Calculations on CsRaLaMoO6 [#216] with DFT-HSE06 yield a volume of 16.3 Å³/atom.